Computed values

## the gas-phase protolysis Ru(CH2CHCH2)2(cod) + HCl → Ru(CH2CHCH2)(cod)Cl + CH3CHCH2, cod: 1,5-cyclooctadiene
transition-state theory with Eckart tunneling on ωB97M-V//ωB97X-D3(BJ) results
remark: this method missed its lab check on rates
log10 of the high-pressure-limit rate constant (cm³ molecule⁻¹ s⁻¹) at 100 °C: -22.3
log10 of the high-pressure-limit rate constant (cm³ molecule⁻¹ s⁻¹) at 200 °C: -20.3
log10 of the high-pressure-limit rate constant (cm³ molecule⁻¹ s⁻¹) at 300 °C: -19.0
log10 of the high-pressure-limit rate constant (cm³ molecule⁻¹ s⁻¹) at 400 °C: -18.1

## gas-phase reaction Hf(CH3O)(MeCp)2(CH3) + Si(O)(OSiH3)2 → Hf(OSi(OSiH3)2(cyclo[C(CH3)CHCHCHCH]))(CH3O)(MeCp)(CH3), second reactant: a molecular model of a silanone, which is an Si=O; surface modeled: silica
transition-state theory with Eckart tunneling on PW6B95-D3(BJ)//ωB97X-D3(BJ) results
remark: not checked against measurements
log10 of the high-pressure-limit rate constant (cm³ molecule⁻¹ s⁻¹) at 100 °C: -17.7
log10 of the high-pressure-limit rate constant (cm³ molecule⁻¹ s⁻¹) at 200 °C: -17.4
log10 of the high-pressure-limit rate constant (cm³ molecule⁻¹ s⁻¹) at 300 °C: -17.1
log10 of the high-pressure-limit rate constant (cm³ molecule⁻¹ s⁻¹) at 400 °C: -16.9

## gas-phase addition MoOCl4 + SiH3N(CH3)2 → Mo(N(CH3)2)(SiH3O)Cl4
transition-state theory with Eckart tunneling on PW6B95-D3(BJ)//ωB97X-D3(BJ) results
remark: not checked against measurements; may be far slower at low pressure
log10 of the high-pressure-limit rate constant (cm³ molecule⁻¹ s⁻¹) at 100 °C: -25.0
log10 of the high-pressure-limit rate constant (cm³ molecule⁻¹ s⁻¹) at 200 °C: -23.2
log10 of the high-pressure-limit rate constant (cm³ molecule⁻¹ s⁻¹) at 300 °C: -21.9
log10 of the high-pressure-limit rate constant (cm³ molecule⁻¹ s⁻¹) at 400 °C: -21.0

## gas-phase reaction MoH2Cp2 + Si(OOH)(OSiH3)3 → MoH(OOSi(OSiH3)3)Cp2 + H2, second reactant: a molecular model of a hydroperoxide; surface modeled: silica
transition-state theory with Eckart tunneling on ωB97M-V//ωB97X-D3(BJ) results
remark: not checked against measurements; another of the model's groups binds in the highest saddle, which may lie too low
log10 of the high-pressure-limit rate constant (cm³ molecule⁻¹ s⁻¹) at 100 °C: -34.4
log10 of the high-pressure-limit rate constant (cm³ molecule⁻¹ s⁻¹) at 200 °C: -30.6
log10 of the high-pressure-limit rate constant (cm³ molecule⁻¹ s⁻¹) at 300 °C: -28.1
log10 of the high-pressure-limit rate constant (cm³ molecule⁻¹ s⁻¹) at 400 °C: -26.3

## the gas-phase protolysis GeCl4 + (CH3)3CNH2 → GeCl3NHC(CH3)3 + HCl
transition-state theory with Eckart tunneling on PW6B95-D3(BJ)//ωB97X-D3(BJ) results
remark: the same calculation in ωB97M-V missed its lab check on rates
log10 of the high-pressure-limit rate constant (cm³ molecule⁻¹ s⁻¹) at 100 °C: -21.8
log10 of the high-pressure-limit rate constant (cm³ molecule⁻¹ s⁻¹) at 200 °C: -20.4
log10 of the high-pressure-limit rate constant (cm³ molecule⁻¹ s⁻¹) at 300 °C: -19.5
log10 of the high-pressure-limit rate constant (cm³ molecule⁻¹ s⁻¹) at 400 °C: -18.9

## the gas-phase oxidative addition IrH(PF3)3 + CH4 → IrH2(CH3)(PF3)3
transition-state theory with Eckart tunneling on PW6B95-D3(BJ)//ωB97X-D3(BJ) results
remark: the same calculation in ωB97M-V missed its lab check on rates; may be far slower at low pressure
log10 of the high-pressure-limit rate constant (cm³ molecule⁻¹ s⁻¹) at 100 °C: -22.6
log10 of the high-pressure-limit rate constant (cm³ molecule⁻¹ s⁻¹) at 200 °C: -20.7
log10 of the high-pressure-limit rate constant (cm³ molecule⁻¹ s⁻¹) at 300 °C: -19.4
log10 of the high-pressure-limit rate constant (cm³ molecule⁻¹ s⁻¹) at 400 °C: -18.4

## the gas-phase ligand exchange HfF4 + BCl3 → HfClF3 + BCl2F
transition-state theory with Eckart tunneling on ωB97M-V//ωB97X-D3(BJ) results
remark: not checked against measurements; overstated, as the saddle lies below the reactants
log10 of the high-pressure-limit rate constant (cm³ molecule⁻¹ s⁻¹) at 100 °C: -11.9
log10 of the high-pressure-limit rate constant (cm³ molecule⁻¹ s⁻¹) at 200 °C: -12.2
log10 of the high-pressure-limit rate constant (cm³ molecule⁻¹ s⁻¹) at 300 °C: -12.4
log10 of the high-pressure-limit rate constant (cm³ molecule⁻¹ s⁻¹) at 400 °C: -12.6

## insertion reaction SiF4 + SiHCl → SiHClFSiF3 in the gas phase
transition-state theory with Eckart tunneling on ωB97M-V//ωB97X-D3(BJ) results
remark: this method missed its lab check on rates; may be far slower at low pressure
log10 of the high-pressure-limit rate constant (cm³ molecule⁻¹ s⁻¹) at 100 °C: -19.0
log10 of the high-pressure-limit rate constant (cm³ molecule⁻¹ s⁻¹) at 200 °C: -17.9
log10 of the high-pressure-limit rate constant (cm³ molecule⁻¹ s⁻¹) at 300 °C: -17.1
log10 of the high-pressure-limit rate constant (cm³ molecule⁻¹ s⁻¹) at 400 °C: -16.5

## the gas-phase protolysis Sn(CH3)4 + HBr → Sn(CH3)3Br + CH4
transition-state theory with Eckart tunneling on PW6B95-D3(BJ)//ωB97X-D3(BJ) results
remark: the same calculation in ωB97M-V missed its lab check on rates
log10 of the high-pressure-limit rate constant (cm³ molecule⁻¹ s⁻¹) at 100 °C: -22.9
log10 of the high-pressure-limit rate constant (cm³ molecule⁻¹ s⁻¹) at 200 °C: -20.8
log10 of the high-pressure-limit rate constant (cm³ molecule⁻¹ s⁻¹) at 300 °C: -19.4
log10 of the high-pressure-limit rate constant (cm³ molecule⁻¹ s⁻¹) at 400 °C: -18.4

## bimolecular gas-phase abstraction [Cu(dmap)2] + H → [Cu(CH3N(CH3)CH2C(CH3)O)(dmap)] + H2, dmap: 1-dimethylamino-2-propoxide
transition-state theory with Eckart tunneling on PW6B95-D3(BJ)//ωB97X-D3(BJ) results
remark: not checked against measurements; spin-contaminated
log10 of the high-pressure-limit rate constant (cm³ molecule⁻¹ s⁻¹) at 100 °C: -10.5
log10 of the high-pressure-limit rate constant (cm³ molecule⁻¹ s⁻¹) at 200 °C: -10.5
log10 of the high-pressure-limit rate constant (cm³ molecule⁻¹ s⁻¹) at 300 °C: -10.5
log10 of the high-pressure-limit rate constant (cm³ molecule⁻¹ s⁻¹) at 400 °C: -10.5

## the gas-phase oxidative addition Co(CO)3 + CH3OH → CoH(CH3O)(CO)3
transition-state theory with Eckart tunneling on PW6B95-D3(BJ)//ωB97X-D3(BJ) results
remark: the same calculation in ωB97M-V missed its lab check on rates; may be far slower at low pressure
log10 of the high-pressure-limit rate constant (cm³ molecule⁻¹ s⁻¹) at 100 °C: -28.2
log10 of the high-pressure-limit rate constant (cm³ molecule⁻¹ s⁻¹) at 200 °C: -25.2
log10 of the high-pressure-limit rate constant (cm³ molecule⁻¹ s⁻¹) at 300 °C: -23.1
log10 of the high-pressure-limit rate constant (cm³ molecule⁻¹ s⁻¹) at 400 °C: -21.7

## the gas-phase protolysis HfI4 + HBr → HfBrI3 + HI
transition-state theory with Eckart tunneling on PBE0-D3(BJ)//ωB97X-D3(BJ) results
remark: the same calculation in ωB97M-V missed its lab check on rates
log10 of the high-pressure-limit rate constant (cm³ molecule⁻¹ s⁻¹) at 100 °C: -14.2
log10 of the high-pressure-limit rate constant (cm³ molecule⁻¹ s⁻¹) at 200 °C: -13.7
log10 of the high-pressure-limit rate constant (cm³ molecule⁻¹ s⁻¹) at 300 °C: -13.4
log10 of the high-pressure-limit rate constant (cm³ molecule⁻¹ s⁻¹) at 400 °C: -13.2

## the gas-phase reaction HfCpCl3 + Si(NH2)(OSiH3)3 → Hf(NHSi(OSiH3)3)CpCl2 + HCl, second reactant: a molecular model of an amino group on oxide; surface modeled: silicon oxynitride
transition-state theory with Eckart tunneling on r²SCAN-D4//ωB97X-D3(BJ) results
remark: not checked against measurements; another of the model's groups binds in the highest saddle, which may lie too low
log10 of the high-pressure-limit rate constant (cm³ molecule⁻¹ s⁻¹) at 100 °C: -24.6
log10 of the high-pressure-limit rate constant (cm³ molecule⁻¹ s⁻¹) at 200 °C: -23.4
log10 of the high-pressure-limit rate constant (cm³ molecule⁻¹ s⁻¹) at 300 °C: -22.6
log10 of the high-pressure-limit rate constant (cm³ molecule⁻¹ s⁻¹) at 400 °C: -22.0

## gas-phase protolysis NiCp2 + CH3SH → Ni(CH3S)Cp + CpH
transition-state theory with Eckart tunneling on PW6B95-D3(BJ)//ωB97X-D3(BJ) results
remark: the same calculation in ωB97M-V missed its lab check on rates
log10 of the high-pressure-limit rate constant (cm³ molecule⁻¹ s⁻¹) at 100 °C: -24.1
log10 of the high-pressure-limit rate constant (cm³ molecule⁻¹ s⁻¹) at 200 °C: -21.9
log10 of the high-pressure-limit rate constant (cm³ molecule⁻¹ s⁻¹) at 300 °C: -20.4
log10 of the high-pressure-limit rate constant (cm³ molecule⁻¹ s⁻¹) at 400 °C: -19.4

## the gas-phase oxidative addition Rh(CH2CHCH2)(CO)2 + SiH4 → RhH(CH2CHCH2)(SiH3)(CO)2
transition-state theory with Eckart tunneling on r²SCAN-D4//ωB97X-D3(BJ) results
remark: the same calculation in ωB97M-V missed its lab check on rates; a lower saddle may exist; part of the path wasn't followed, so the barrier may be higher; may be far slower at low pressure
log10 of the high-pressure-limit rate constant (cm³ molecule⁻¹ s⁻¹) at 100 °C: -14.0
log10 of the high-pressure-limit rate constant (cm³ molecule⁻¹ s⁻¹) at 200 °C: -13.9
log10 of the high-pressure-limit rate constant (cm³ molecule⁻¹ s⁻¹) at 300 °C: -13.8
log10 of the high-pressure-limit rate constant (cm³ molecule⁻¹ s⁻¹) at 400 °C: -13.7

## gas-phase abstraction TaH3Cp2 + CH3 → TaH2Cp2 + CH4
transition-state theory with Eckart tunneling on PW6B95-D3(BJ)//ωB97X-D3(BJ) results
remark: not checked against measurements; strong spin-orbit coupling is left out
log10 of the high-pressure-limit rate constant (cm³ molecule⁻¹ s⁻¹) at 100 °C: -13.2
log10 of the high-pressure-limit rate constant (cm³ molecule⁻¹ s⁻¹) at 200 °C: -13.1
log10 of the high-pressure-limit rate constant (cm³ molecule⁻¹ s⁻¹) at 300 °C: -12.9
log10 of the high-pressure-limit rate constant (cm³ molecule⁻¹ s⁻¹) at 400 °C: -12.8